Simulation summary

Crystal & System & Theory & Remark & Bader charge of Ni (ground state) [e] & Bader charge of Ni (with the core hole, counting its charge) [e] \\
\hline
bare NiSi(010), in the setting Pnma, whose b is the shortest axis & surface Ni atom (bonded to 4 Si, and to I of the adsorbate; 0.1 Å above the adsorbate-free surface's top heavy atom) beside reacted SiH2I2 (split into SiH2 (on Ni and Si), I (on Ni) and I (on Si)), coverage 0.89 per nm² & r2SCAN on r2SCAN+rVV10 geometries & the thin slab distorts; the surface is metastable, as it has a lower form; other products may be lower & -0.41 & -0.05 \\